{"compound": "layer of atomic O on the Si/Ti-terminated C54-TiSi2(131) surface", "system": "axes a < b < c, 5.4 O atoms/nm²", "method": "r2SCAN+rVV10 on rescaled rev-vdW-DF2 geometries", "remark": "the same calculation in rev-vdW-DF2 missed its lab check on pure metals", "mean adsorption energy per O atom (O taken from gaseous H2O minus H2, negative if exothermic) [eV]": -1.78}
{"compound": "layer of atomic O on the TiN(100) surface", "system": "θ_O = 9.8 atoms/nm²", "method": "RPBE on rescaled rev-vdW-DF2 geometries", "remark": "the same calculation in rev-vdW-DF2 missed its lab check on pure metals; metastable, as a structure with a displaced host atom lies over 1 eV lower", "mean adsorption energy per O atom (O taken from gaseous H2O minus H2, negative if exothermic) [eV]": 0.66}